## loss of one Cl atom from adsorbed Al(CH2CHCH2)Cl to the Al/Rh-terminated RhAl(110) surface, leaving Al(CH2CHCH2)* and Cl*
harmonic transition-state theory on rev-vdW-DF2 results
remark: this method missed its lab check on barriers
log10 of the rate constant of the forward reaction in s⁻¹ at 200 °C: 7.3
log10 of the rate constant of the forward reaction in s⁻¹ at 300 °C: 8.3
log10 of the rate constant of the forward reaction in s⁻¹ at 400 °C: 9.1
log10 of the reverse reaction rate per site in s⁻¹ at unit coverages and 300 °C: 11.9

## the reaction SiH2CH3* → SiHCH3* + H* on Ru(0001)
harmonic transition-state theory on r2SCAN+rVV10//rev-vdW-DF2 results
remark: the same calculation in rev-vdW-DF2 missed its lab check on barriers; a bond is so stretched that an adsorbate may be little more than its pieces
log10 of the rate constant of the forward reaction in s⁻¹ at 200 °C: 11.2
log10 of the rate constant of the forward reaction in s⁻¹ at 300 °C: 11.5
log10 of the rate constant of the forward reaction in s⁻¹ at 400 °C: 11.7
log10 of the reverse reaction rate per site in s⁻¹ at unit coverages and 300 °C: 10.6

## decomposition of adsorbed CHC to adsorbed CH and adsorbed atomic carbon on Al-terminated Al3Ti(110)
harmonic transition-state theory on r2SCAN+rVV10//rev-vdW-DF2 results
remark: the same calculation in rev-vdW-DF2 missed its lab check on barriers; the saddle has no imaginary mode on a rigid slab
log10 of the rate constant of the forward reaction in s⁻¹ at 200 °C: 3.3
log10 of the rate constant of the forward reaction in s⁻¹ at 300 °C: 5.0
log10 of the rate constant of the forward reaction in s⁻¹ at 400 °C: 6.2
log10 of the reverse reaction rate per site in s⁻¹ at unit coverages and 300 °C: 7.9

## Ir(111): cyclo[CCH(O)CH2CH2CCHCH2CH2]* → cyclo[CCH(O)CH2CH2CCHCH2CH]* + H*
harmonic transition-state theory on r2SCAN+rVV10//rev-vdW-DF2 results
remark: the same calculation in rev-vdW-DF2 missed its lab check on barriers
log10 of the rate constant of the forward reaction in s⁻¹ at 200 °C: 12.3
log10 of the rate constant of the forward reaction in s⁻¹ at 300 °C: 12.5
log10 of the rate constant of the forward reaction in s⁻¹ at 400 °C: 12.6
log10 of the reverse reaction rate per site in s⁻¹ at unit coverages and 300 °C: 5.8

## Mo(CO)2* dissociation into Mo(CO)* and CO* on Mo(321)
harmonic transition-state theory on rev-vdW-DF2 results
remark: this method missed its lab check on barriers; the saddle has no imaginary mode on a rigid slab
log10 of the rate constant of the forward reaction in s⁻¹ at 200 °C: 5.7
log10 of the rate constant of the forward reaction in s⁻¹ at 300 °C: 6.9
log10 of the rate constant of the forward reaction in s⁻¹ at 400 °C: 7.8
log10 of the reverse reaction rate per site in s⁻¹ at unit coverages and 300 °C: 8.8

## CH3 + O → CH2 + OH reaction with all species adsorbed on Rh(211)
harmonic transition-state theory on rev-vdW-DF2 results
remark: this method missed its lab check on barriers
log₁₀(k_1/s⁻¹), forward step, per site with θ = 1 for each adsorbed reactant, T = 200 °C: 1.8
log₁₀(k_1/s⁻¹), forward step, per site with θ = 1 for each adsorbed reactant, T = 300 °C: 3.6
log₁₀(k_1/s⁻¹), forward step, per site with θ = 1 for each adsorbed reactant, T = 400 °C: 4.9
log10 of the reverse reaction rate per site in s⁻¹ at unit coverages and 300 °C: 2.1

## surface reaction C2H5* → CH3* + CH2* on the Si termination of TiSi(210) indexed with b < c < a
harmonic transition-state theory on optB88-vdW//rev-vdW-DF2 results
remark: the same calculation in rev-vdW-DF2 missed its lab check on barriers
log10 of the rate constant of the forward reaction in s⁻¹ at 200 °C: -1.3
log10 of the rate constant of the forward reaction in s⁻¹ at 300 °C: 1.2
log10 of the rate constant of the forward reaction in s⁻¹ at 400 °C: 3.0
log10 of the reverse reaction rate per site in s⁻¹ at unit coverages and 300 °C: 1.0

## the reaction TaBr2* + H* → TaBr* + HBr* on N-terminated ε-TaN(10-11)
harmonic transition-state theory on rev-vdW-DF2 results
remark: this method missed its lab check on barriers; only an estimate, as no saddle converged
log₁₀(k_1/s⁻¹), forward step, per site with θ = 1 for each adsorbed reactant, T = 200 °C: -18.4
log₁₀(k_1/s⁻¹), forward step, per site with θ = 1 for each adsorbed reactant, T = 300 °C: -12.7
log₁₀(k_1/s⁻¹), forward step, per site with θ = 1 for each adsorbed reactant, T = 400 °C: -8.7
log10 of the reverse reaction rate per site in s⁻¹ at unit coverages and 300 °C: 6.8